First-principles data

Compound & Symmetry & System & Functional & Result \\
\hline
AlSc$_2$Si$_2$ & No. 71 & - & GAM & density of states within about 0.2 eV of the Fermi level 0.427 states/eV per atom \\
Ta5Cr4Ni & P4/mmm & - & PBEsol & density of states within about 0.2 eV of the Fermi level 1.002 states/eV per atom \\
CrHfPt$_6$ & No. 123 & - & LDA & density of states within about 0.2 eV of the Fermi level 0.997 states/eV per atom; spin polarisation near the Fermi level 56.09 %; largest spin moment on one atom 3.000 μB \\
HfZn$_5$Zr$_4$ & No. 123 & -1.6% uniaxial strain along [100] & vdW-DF & density of states within about 0.2 eV of the Fermi level 0.301 states/eV per atom \\
germanium antimonide (GeSb) & No. 160 & on the lattice of SiSb & r2SCAN+rVV10 & density of states within about 0.2 eV of the Fermi level 0.059 states/eV per atom; shear modulus (Hill average) 21.10 GPa; Young's modulus (Hill average) 52.27 GPa; elastic constant C11 112.4 GPa; elastic constant C12 33.87 GPa; elastic constant C13 15.66 GPa \\
BaCaN$_4$ & No. 5 & +4.5% shear strain between [001] and [010] & OFR2 & density of states within about 0.2 eV of the Fermi level 0.459 states/eV per atom \\
Fe$_2$MnNi & No. 123 & +1.6% biaxial strain in the (001) plane & r²SCAN & density of states within about 0.2 eV of the Fermi level 0.635 states/eV per atom; mean Fermi velocity 3.499 10⁵ m/s; spin polarisation near the Fermi level -53.46 %; largest spin moment on one atom 3.492 μB \\
Cu7Ag & P-6m2 & -1.5% biaxial strain in the (10-10) plane & PBEsol & density of states within about 0.2 eV of the Fermi level 0.335 states/eV per atom; energy relative to the unstrained cell 3.394 meV/atom; mean in-plane stress, positive in tension -3.248 GPa \\
NbSbTi$_2$ & No. 40 & -0.75% biaxial strain in the (001) plane & PBEsol & density of states within about 0.2 eV of the Fermi level 1.349 states/eV per atom; energy relative to the unstrained cell 0.946 meV/atom; mean in-plane stress, positive in tension -1.207 GPa \\
ZrPt7 & Fm-3m & +3% uniaxial strain along [111] & PBEsol & density of states within about 0.2 eV of the Fermi level 0.979 states/eV per atom; energy relative to the unstrained cell 11.05 meV/atom; uniaxial stress, positive in tension 7.598 GPa \\
GeRu & No. 191 & - & LDA & density of states within about 0.2 eV of the Fermi level 1.294 states/eV per atom \\
CuPdZn$_4$ & No. 12 & - & r2SCAN+SOC & density of states within about 0.2 eV of the Fermi level 0.263 states/eV per atom \\